Simulation summary

SrAl₂Se₄ (Cccm), F on the Se site, site 8l at 0.24 0.92 0 by r2SCAN+rVV10 with HSE06 band edges → transition level above valence band (+1/0) 2.63 eV, transition level below conduction band (+1/0) 1.46 eV, transition level above valence band (0/-1) 2.70 eV, transition level below conduction band (0/-1) 1.40 eV
MgSO4·H2O (C2/c), Mg vacancy by r2SCAN with HSE06 band edges → transition level above valence band (+2/+1) 0.31 eV, transition level below conduction band (+2/+1) 7.36 eV, transition level above valence band (-1/-2) 2.94 eV, transition level below conduction band (-1/-2) 4.73 eV
hafnon (hafnium silicate), pair made of Al on the Si site and antisite Si on the Hf sublattice by HSE06 (remark: Al_Si–Si_Hf(+1) can rearrange into a lower defect; Al_Si–Si_Hf can rearrange into a lower defect; the host may rearrange around Al_Si–Si_Hf(+1); the host may rearrange around Al_Si–Si_Hf(+2)) → transition level above valence band (+2/+1) 0.21 eV, transition level below conduction band (+2/+1) 7.03 eV
heidornite (Na₂Ca₃B₅O₈(SO₄)₂(OH)₂Cl), Ca vacancy, site 4e at 0 0.39 0.25 by r2SCAN with HSE06 band edges → transition level above valence band (-1/-2) 2.62 eV, transition level below conduction band (-1/-2) 4.88 eV